At the DFT-r2SCAN level, BaCaAu4 (space group P6/mmm) shows a colour CIELAB (L*) of 76, a colour CIELAB (a*) of -7, a colour CIELAB (b*) of 8 and a colour CIELAB (C*) of 11.